Calculated properties

- LaRhAs2 in R-3m: r2SCAN ε″ (interband, 3 eV) 12, ε″ (interband, 5 eV) 8.8
- TiRhPdAu in Pmmm: r2SCAN ε″ (interband, 3 eV) 24, ε″ (interband, 5 eV) 5.7
- La2Pd3P4 in P-4m2: r2SCAN ε″ (interband, 3 eV) 12, ε″ (interband, 5 eV) 7.8
- Sc2IrAuGa4 in Amm2, #38: r2SCAN ε″ (interband, 3 eV) 14, ε″ (interband, 5 eV) 8.7
- CaRh6Zn5 in Immm, #71: r2SCAN ε″ (interband, 0.5 eV) 75, ε″ (interband, 0.75 eV) 30, ε″ (interband, 1 eV) 23, ε″ (interband, 1.25 eV) 18, ε″ (interband, 1.5 eV) 15, ε″ (interband, 2 eV) 14
- Mg2Ag4Zn in Cmmm, #65: r2SCAN ε″ (interband, 0.5 eV) 95, ε″ (interband, 0.75 eV) 70, ε″ (interband, 1 eV) 31, ε″ (interband, 1.25 eV) 19, ε″ (interband, 1.5 eV) 13, ε″ (interband, 2 eV) 6.5
- CaPdSn2 in Cmcm, #63: r2SCAN ε″ (interband, 3 eV) 14, ε″ (interband, 5 eV) 6.4
- Sc4Ni2C5 in Pmm2, #25: r2SCAN ε″ (interband, 3 eV) 9.7, ε″ (interband, 5 eV) 7.5